With TASK, we obtain for interstitial H near the orthorhombic HfO$_2$(100)/amorphous SiO$_2$ interface (depth of 1.9 Å in amorphous SiO$_2$ from interface 1, 1 O neighbor(s) in charge state +1, 1 Si neighbor(s) in charge state -1) (remark: one site in one model; a metastable level in HSE06; the H stays a proton, with its electrons on the stack's own atoms; its depth differs with its charge; the same calculation in HSE06 missed its lab check) a transition level above valence band of orthorhombic HfO2 (0/-1) of 1.71 eV. With HISS, we obtain for interstitial H near the interface of orthorhombic HfO2(100) on amorphous Al2O3 (1.5 Å into the orthorhombic HfO2 from interface 1, bonded to 1 Hf + 1 O at charge +1, bonded to 2 Hf at charge -1) (remark: one site in one model; the same calculation in HSE06 missed its lab check) a transition level above valence band of orthorhombic HfO2 (+1/-1) of 4.67 eV.